DFT results

compound & space group & functional & N(EF) with SOC [per eV per atom] \\
\hline
Y6Sn5 & Ibam & r2SCAN & 0.57 \\